Calculated properties

Formula	Case	Functional	ΔE_sub [eV]
A15 V3Sb	Si dopant on a Sb site, substitution level 1/8	r2SCAN+SOC	-0.86